Computed values

Ni2MnMgN [P4/mmm] by r2SCAN => aggregate shear-wave velocity V_S 3.482 km s⁻¹, Debye characteristic temperature from elastic data 511.6 K